First-principles data

When Ru5VNb6 in Cmmm is calculated with r²SCAN, the unscreened Drude plasma energy is 3.74 eV, the lowest unscreened intraband plasma energy over electric-field directions is 3.08 eV, the lowest-energy plasmon is 10.71 eV, the solar absorptance of an opaque sample is 37 %, the visible transmittance T_vis at a film thickness of 10 nm is 12 % and the energy width ΔE of the hyperbolic window is 0.00 eV. We ran r²SCAN on MgAg4Sn in C2/m and found that its unscreened Drude plasma energy is 6.55 eV, its lowest unscreened intraband plasma energy over electric-field directions is 6.16 eV, its lowest-energy plasmon is 8.76 eV, its plasmonic figure of merit −ε′/ε″ at 633 nm is 1.2, its solar absorptance of an opaque sample is 23 % and its visible transmittance T_vis at a film thickness of 10 nm is 24 %. When In4Ag2PdLa in R-3m is calculated with r²SCAN, the unscreened Drude plasma energy is 4.79 eV, the lowest unscreened intraband plasma energy over electric-field directions is 3.71 eV, the lowest-energy plasmon is 11.32 eV, the plasmonic figure of merit −ε′/ε″ at 633 nm is 0.17, the solar absorptance of an opaque sample is 38 % and the visible transmittance T_vis at a film thickness of 10 nm is 22 %. We ran r²SCAN on Al2Zn2Ag5 in P-1 and found that its unscreened Drude plasma energy is 6.68 eV, its lowest unscreened intraband plasma energy over electric-field directions is 6.37 eV, its lowest-energy plasmon is 9.66 eV, its plasmonic figure of merit −ε′/ε″ at 633 nm is 0.66, its solar absorptance of an opaque sample is 25 % and its visible transmittance T_vis at a film thickness of 10 nm is 22 %. We ran r2SCAN+rVV10 on Y6Sb5S in C2/m and found that its unscreened Drude plasma energy is 3.06 eV, its lowest unscreened intraband plasma energy over electric-field directions is 2.96 eV, its lowest-energy plasmon is 0.82 eV, its transparency window width above the plasmon energy is 0.11 eV, its solar absorptance of an opaque sample is 62 % and its visible transmittance T_vis at a film thickness of 10 nm is 36 %. We ran r²SCAN on Ga5Pd2Y4 in P2/m and found that its unscreened Drude plasma energy is 4.07 eV, its lowest unscreened intraband plasma energy over electric-field directions is 3.20 eV, its lowest-energy plasmon is 13.16 eV, its plasmonic figure of merit −ε′/ε″ at 633 nm is 0.42, its solar absorptance of an opaque sample is 37 % and its visible transmittance T_vis at a film thickness of 10 nm is 29 %. We ran r²SCAN on Cu3LaSi2 in C2/m and found that its unscreened Drude plasma energy is 3.78 eV, its lowest unscreened intraband plasma energy over electric-field directions is 2.79 eV, its lowest-energy plasmon is 14.86 eV, its solar absorptance of an opaque sample is 44 %, its visible transmittance T_vis at a film thickness of 10 nm is 27 % and its energy width ΔE of the hyperbolic window is 0.00 eV. We ran r²SCAN on Sn2Co4CaGe4 in I-42m and found that its unscreened Drude plasma energy is 2.50 eV, its lowest unscreened intraband plasma energy over electric-field directions is 1.84 eV, its lowest-energy plasmon is 16.92 eV, its solar absorptance of an opaque sample is 50 %, its visible transmittance T_vis at a film thickness of 10 nm is 16 % and its energy width ΔE of the hyperbolic window is 0.00 eV. When Y6Ge2PS3 in C2/m is calculated with r²SCAN, the unscreened Drude plasma energy is 3.29 eV, the lowest unscreened intraband plasma energy over electric-field directions is 3.15 eV, the lowest-energy plasmon is 16.52 eV, the solar absorptance of an opaque sample is 63 %, the visible transmittance T_vis at a film thickness of 10 nm is 47 % and the energy width ΔE of the hyperbolic window is 0.00 eV. When AlTaCo2 in P4/mmm is calculated with r²SCAN, the unscreened Drude plasma energy is 4.08 eV, the lowest unscreened intraband plasma energy over electric-field directions is 3.91 eV, the lowest-energy plasmon is 21.02 eV, the solar absorptance of an opaque sample is 51 %, the visible transmittance T_vis at a film thickness of 10 nm is 22 % and the energy width ΔE of the hyperbolic window is 0.00 eV. We ran r²SCAN on Mg3YCa2 in P4/mmm and found that its unscreened Drude plasma energy is 4.22 eV, its lowest unscreened intraband plasma energy over electric-field directions is 4.15 eV, its lowest-energy plasmon is 10.34 eV, its plasmonic figure of merit −ε′/ε″ at 633 nm is 0.53, its solar absorptance of an opaque sample is 37 % and its visible transmittance T_vis at a film thickness of 10 nm is 40 %. We ran r²SCAN on Cu3MgSr2As4 in P-4m2 and found that its unscreened Drude plasma energy is 4.35 eV, its lowest unscreened intraband plasma energy over electric-field directions is 0.52 eV, its lowest-energy plasmon is 14.35 eV, its solar absorptance of an opaque sample is 55 %, its visible transmittance T_vis at a film thickness of 10 nm is 42 % and its energy width ΔE of the hyperbolic window is 1.08 eV. When Ga5CuSc3 in P-62m is calculated with r²SCAN, the unscreened Drude plasma energy is 3.41 eV, the lowest unscreened intraband plasma energy over electric-field directions is 2.96 eV, the lowest-energy plasmon is 14.74 eV, the solar absorptance of an opaque sample is 45 %, the visible transmittance T_vis at a film thickness of 10 nm is 21 % and the energy width ΔE of the hyperbolic window is 0.00 eV. When RhSc2Ge in P2_1/m is calculated with r²SCAN, the unscreened Drude plasma energy is 3.49 eV, the lowest unscreened intraband plasma energy over electric-field directions is 1.89 eV, the lowest-energy plasmon is 14.27 eV, the solar absorptance of an opaque sample is 46 %, the visible transmittance T_vis at a film thickness of 10 nm is 28 % and the energy width ΔE of the hyperbolic window is 0.00 eV. When Zn3Cu3Pd2 in Pmmm is calculated with r²SCAN, the unscreened Drude plasma energy is 6.75 eV, the lowest unscreened intraband plasma energy over electric-field directions is 5.64 eV, the plasmonic figure of merit −ε′/ε″ at 633 nm is 0.94, the solar absorptance of an opaque sample is 27 %, the visible transmittance T_vis at a film thickness of 10 nm is 36 % and the energy width ΔE of the hyperbolic window is 0.00 eV. We ran r²SCAN on Zn4PdBa2Si3 in P-4m2 and found that its unscreened Drude plasma energy is 3.47 eV, its lowest unscreened intraband plasma energy over electric-field directions is 1.67 eV, its lowest-energy plasmon is 12.12 eV, its solar absorptance of an opaque sample is 47 %, its visible transmittance T_vis at a film thickness of 10 nm is 19 % and its energy width ΔE of the hyperbolic window is 0.00 eV. We ran r²SCAN on Sn5Zn2Sr5 in C2/m and found that its unscreened Drude plasma energy is 2.22 eV, its lowest unscreened intraband plasma energy over electric-field directions is 0.54 eV, its lowest-energy plasmon is 11.32 eV, its plasmonic figure of merit −ε′/ε″ at 633 nm is 0.22, its solar absorptance of an opaque sample is 46 % and its visible transmittance T_vis at a film thickness of 10 nm is 35 %. When Sc5Ru4Hg in P4/mmm is calculated with r²SCAN, the unscreened Drude plasma energy is 5.60 eV, the lowest unscreened intraband plasma energy over electric-field directions is 5.11 eV, the lowest-energy plasmon is 11.58 eV, the solar absorptance of an opaque sample is 42 %, the visible transmittance T_vis at a film thickness of 10 nm is 31 % and the energy width ΔE of the hyperbolic window is 0.00 eV. When HfSc5N6 in C2/m is calculated with r²SCAN, the unscreened Drude plasma energy is 4.32 eV, the lowest unscreened intraband plasma energy over electric-field directions is 4.26 eV, the lowest-energy plasmon is 1.56 eV, the transparency window width above the plasmon energy is 0.99 eV, the solar absorptance of an opaque sample is 57 % and the visible transmittance T_vis at a film thickness of 10 nm is 90 %. We ran r²SCAN on SnPdBa in P2_1/c and found that its unscreened Drude plasma energy is 1.98 eV, its lowest unscreened intraband plasma energy over electric-field directions is 1.67 eV, its lowest-energy plasmon is 10.77 eV, its plasmonic figure of merit −ε′/ε″ at 633 nm is 0.18, its solar absorptance of an opaque sample is 49 % and its visible transmittance T_vis at a film thickness of 10 nm is 39 %. When Cu2Zr4S in C2/m is calculated with r²SCAN, the unscreened Drude plasma energy is 2.90 eV, the lowest unscreened intraband plasma energy over electric-field directions is 2.37 eV, the lowest-energy plasmon is 16.27 eV, the plasmonic figure of merit −ε′/ε″ at 633 nm is 0.14, the solar absorptance of an opaque sample is 45 % and the visible transmittance T_vis at a film thickness of 10 nm is 30 %. When Rh5Ga2P in Pbam is calculated with r²SCAN, the unscreened Drude plasma energy is 2.86 eV, the lowest unscreened intraband plasma energy over electric-field directions is 2.32 eV, the lowest-energy plasmon is 20.63 eV, the solar absorptance of an opaque sample is 42 %, the visible transmittance T_vis at a film thickness of 10 nm is 19 % and the energy width ΔE of the hyperbolic window is 0.00 eV. When Pt3Ca2 in Cmce is calculated with r²SCAN, the unscreened Drude plasma energy is 3.51 eV, the lowest unscreened intraband plasma energy over electric-field directions is 2.31 eV, the lowest-energy plasmon is 8.04 eV, the solar absorptance of an opaque sample is 50 %, the visible transmittance T_vis at a film thickness of 10 nm is 32 % and the energy width ΔE of the hyperbolic window is 0.00 eV. When Sc2Pd2Ge3 in Cmcm is calculated with r²SCAN, the unscreened Drude plasma energy is 2.56 eV, the lowest unscreened intraband plasma energy over electric-field directions is 2.03 eV, the lowest-energy plasmon is 15.77 eV, the solar absorptance of an opaque sample is 47 %, the visible transmittance T_vis at a film thickness of 10 nm is 23 % and the energy width ΔE of the hyperbolic window is 0.00 eV. We ran r²SCAN on IrInSn3 in Pmma and found that its unscreened Drude plasma energy is 4.78 eV, its lowest unscreened intraband plasma energy over electric-field directions is 4.25 eV, its lowest-energy plasmon is 14.11 eV, its solar absorptance of an opaque sample is 41 %, its visible transmittance T_vis at a film thickness of 10 nm is 22 % and its energy width ΔE of the hyperbolic window is 0.00 eV. When BaSr3Pt8 in R3m is calculated with r²SCAN, the unscreened Drude plasma energy is 3.95 eV, the lowest-energy plasmon is 23.38 eV, the plasmonic figure of merit −ε′/ε″ at 633 nm is 0.30, the solar absorptance of an opaque sample is 42 %, the visible transmittance T_vis at a film thickness of 10 nm is 24 % and the energy width ΔE of the hyperbolic window is 0.00 eV. We ran r²SCAN on YHfGe in I4/mmm and found that its unscreened Drude plasma energy is 3.42 eV, its lowest unscreened intraband plasma energy over electric-field directions is 2.68 eV, its lowest-energy plasmon is 15.64 eV, its solar absorptance of an opaque sample is 51 %, its visible transmittance T_vis at a film thickness of 10 nm is 30 % and its energy width ΔE of the hyperbolic window is 0.00 eV. We ran r²SCAN on SnZr2Hf in P4/mmm and found that its unscreened Drude plasma energy is 3.86 eV, its lowest-energy plasmon is 16.71 eV, its plasmonic figure of merit −ε′/ε″ at 633 nm is 0.30, its solar absorptance of an opaque sample is 40 %, its visible transmittance T_vis at a film thickness of 10 nm is 29 % and its energy width ΔE of the hyperbolic window is 0.00 eV. We ran r²SCAN on YBaB12 in Fm-3m and found that its unscreened Drude plasma energy is 4.08 eV, its lowest-energy plasmon is 1.52 eV, its interband threshold energy Eib is 0.35 eV, its transparency window width above the plasmon energy is 0.55 eV, its solar absorptance of an opaque sample is 60 % and its visible transmittance T_vis at a film thickness of 10 nm is 75 %. We ran r²SCAN on GaPt2Sb in P-6m2 and found that its unscreened Drude plasma energy is 6.96 eV, its lowest unscreened intraband plasma energy over electric-field directions is 5.46 eV, its lowest-energy plasmon is 15.58 eV, its plasmonic figure of merit −ε′/ε″ at 633 nm is 0.54, its solar absorptance of an opaque sample is 36 % and its visible transmittance T_vis at a film thickness of 10 nm is 32 %. We ran r²SCAN on Ti3C2Bi in P63/mmc and found that its unscreened Drude plasma energy is 4.91 eV, its lowest unscreened intraband plasma energy over electric-field directions is 2.72 eV, its lowest-energy plasmon is 15.40 eV, its plasmonic figure of merit −ε′/ε″ at 633 nm is 0.07, its solar absorptance of an opaque sample is 42 % and its visible transmittance T_vis at a film thickness of 10 nm is 32 %. When In6CuSr in P4/mmm is calculated with r²SCAN, the unscreened Drude plasma energy is 4.86 eV, the lowest unscreened intraband plasma energy over electric-field directions is 3.96 eV, the lowest-energy plasmon is 11.14 eV, the plasmonic figure of merit −ε′/ε″ at 633 nm is 0.34, the solar absorptance of an opaque sample is 32 % and the visible transmittance T_vis at a film thickness of 10 nm is 17 %.